Calculated properties

compound, space group, method, electron effective mass [m_e]
ordered Mg0.25Cd0.75S, "R3m, no. 160", r²SCAN, 0.19